Formula & Symmetry & Case & Method & Result \\
\hline
RbYSnBr6 & P312 & in the unit cell of RbScSnBr6 & HSE03 & calculated smallest direct gap 4.127 eV \\
ordered In0.75Al0.25As0.5Sb0.5 & Cmm2 & [010] axis strained uniaxially by -0.5% & HSE06 hybrid DFT & calculated smallest direct gap 0.554 eV; energy relative to the unstrained cell 0.185 meV/atom; uniaxial stress, positive in tension -0.393 GPa \\
CsKS & P4/nmm & - & DSH & calculated smallest direct gap 4.389 eV \\
ordered Sc2Se2.5S0.5 & Pm & - & HSE06 hybrid DFT & calculated smallest direct gap 1.969 eV \\